## Mg2Pb2S3Se [Pm], neutral Cu interstitial, 32-atom cell
r²SCAN results
largest host-atom relaxation distance: 0.367 Å